We ran DFT-PBEsol on Ga$_3$P$_2$As (Cc) (-3% biaxial strain in the (001) plane) and found that its unit-cell parameter a is 6.543 Å, its b lattice parameter is 11.34 Å, its cell parameter along the c axis is 6.810 Å, its density ρ is 4.803 g/cm^3, its mean nearest-neighbour distance is 2.325 Å and its minimum distance from Ga to its nearest neighbors is 2.307 Å. When SrEuAl8 (Cmmm) is calculated with DFT-PBE, the net magnetic moment μ is 0.69 Bohr magnetons per atom.